DFT results

Q: What does PET-OMat-S (machine-learned potential) give for a neutral Se-on-Sn antisite in Cd2SnSe3 [P-3m1] (24-atom cell, from the pure elements)?
A: The E_f is 1.55 eV.

Task: estimate the PBEsol result for the Sc₄InN₅(010) surface [#71] (9.0 Å thin film).
Answer: γ_surf 1.21 J/m²